{"compound": "a free-standing (110) film of 8 cation layers cut from polar orthorhombic (Pca21) HfO2", "system": "polar axis c, with 4 H2O taken up on each face per 36 Å² cell", "method": "r²SCAN+rVV10", "remark": "not checked against measurements", "average bond length of surface OH bridging 3 metal atoms [angstrom]": 2.25, "mean Bader charge of surface μ_3-OH [e]": -0.69, "average net Bader charge of surface H2O not coordinated to any cation [e]": 0.00, "avg. M–H2O bond length (surface H2O, bound to 1 cation) [angstrom]": 2.23, "average Bader charge on surface H2O species coordinated to 1 metal atom [e]": -0.01}
{"compound": "a free-standing (110) film of 8 cation layers cut from monoclinic (P21/c) Hf0.5Zr0.5O2", "system": "Hf and Zr in alternate planes, with 3 H2O taken up on each face per 38 Å² cell", "method": "r²SCAN+rVV10", "remark": "not checked against measurements; sensitive to the arrangement of H", "mean bond length of OH with 3 nearest-neighbour cations at the face of higher vacuum energy [angstrom]": 2.27, "avg. Bader charge of 3-fold cation-coordinated OH on the slab face with higher E_vac [e]": -0.69, "average bond length of H2O bonded to 1 cation on the surface with the higher vacuum level [angstrom]": 2.21, "mean Bader charge on H2O coordinated to 1 cation on the higher-vacuum-level side [e]": -0.02}
{"compound": "a free-standing (011) film of 8 cation layers cut from polar orthorhombic (Pca21) ZrO2", "system": "polar axis c, with 3 H2O taken up on each face per 38 Å² cell", "method": "r²SCAN+rVV10", "remark": "not checked against measurements", "avg. OH–cation bond length (CN 3, positive polar face) [angstrom]": 2.28, "mean atoms-in-molecules (AIM) charge of OH shared by 3 cations on the positively poled face [e]": -0.69, "mean bond length ⟨d⟩ between H2O and its 1 cation neighbour on the face with positive bound charge [angstrom]": 2.29, "average Bader charge qB of H2O attached to 1 cation on the positively polarised face [e]": 0.00}